{"compound": "an isolated pair of neutral Be and S atoms", "system": "lowest electronic state found, classical scattering by the repulsive part of the potential, by centre-of-mass energy", "method": "scalar-relativistic r2SCAN", "remark": "not checked against measurements", "transport cross section at 100 eV [Å²]": 1.67, "transport cross section at 300 eV [Å²]": 0.791, "transport cross section at 1000 eV [Å²]": 0.311, "transport cross section at 3000 eV [Å²]": 0.104}
{"compound": "La + Bi system (two neutral atoms in free space)", "system": "CM-frame energies, classical scattering off the repulsive wall of the lowest electronic state found", "method": "scalar-relativistic PBE0", "remark": "not checked against measurements", "transport cross section at 100 eV [Å²]": 6.68, "transport cross section at 300 eV [Å²]": 4.21, "transport cross section at 1000 eV [Å²]": 2.39, "transport cross section at 3000 eV [Å²]": 1.33}